| Crystal | System | Theory | Remark | Result |
|---|---|---|---|---|
| an N vacancy near the interface of amorphous Al2O3 on amorphous Si3N4 | 4.1 Å into the amorphous Si3N4 from interface 2, at a site bonded to 2 Si | HSE06 | one site in one model; this method missed its lab check | vertical level above valence band of amorphous Si3N4 (charge 0 to -1) 3.80 eV; relaxation energy after the vertical transition (charge 0 to -1) 0.82 eV; vertical level above valence band of amorphous Si3N4 (charge -1 to 0) 2.00 eV; relaxation energy after the vertical transition (charge -1 to 0) 0.98 eV; mass-weighted displacement ΔQ between the charge states (0/-1) 2.2 amu^½ Å |
| O_i point defect near the SiO₂-on-Si₃N₄ interface | site in a-Si₃N₄ at 1.5 Å from interface no. 2, coordinated by 3 Si in the +2 state and by 2 Si in the -2 state | HSE06 | one site in one model; the glass itself may hold the carrier; includes a wider rearrangement of the stack; the defect moves or rebonds away from this site; this method missed its lab check; includes rebonding | vertical level above valence band of amorphous Si3N4 (charge +1 to 0) 2.81 eV; relaxation energy after the vertical transition (charge +1 to 0) 2.53 eV; mass-weighted displacement ΔQ between the charge states (+1/0) 13.0 amu^½ Å |